Simulation summary

Compound	Symmetry	Case	Functional	Remark	Surface energy [J/m2]
Th5CSb3	P63/mcm	(11-20) surface	DFT-r2SCAN	-	1.06
ScRh2Sn2	P4/nmm, No. 129	(112) facet	DFT-r2SCAN	perhaps lowered by a distortion	0.71
AgCd2GaSe2S2	Cm	(31-3) surface	r²SCAN+rVV10	-	0.43
Y2Ge3O9	P6_3/mcm, No. 193	(11-20) facet	DFT-r2SCAN	-	0.77
AgCu2PS4	Pmn2_1, No. 31	(110) facet	DFT-r2SCAN	-	0.23
AgScO2	P63/mmc	(21-30) surface	DFT-r2SCAN	-	1.08
In4GeS4	Pa-3, No. 205	(111) facet	DFT-r2SCAN	may be polar	0.65
Zr2RuAl3	P6_3/mmc, No. 194	(11-20) facet	DFT-r2SCAN	-	1.92